Formula & Method & Remark & Relative energy of substitutional C, referenced to the most stable C state there [eV] & Energy of the C interstitial relative to the lowest-energy C configuration there [eV] \\
\hline
lattice diffusion of C in Ru & RPBE & the same calculation in r2SCAN missed its lab check & 1.84 & 0.00 \\